Computed values

compound; space group; case; theory; result
cubic MgTe; Pm-3n; compare: structure; RPBE against the same structure relaxed again; RPBE energy above the lower-energy polymorph in the attempt's report 61 meV/atom
Y2MoN4; Imma; -; DFT (r2SCAN); formation energy from the elements -1.28 eV/atom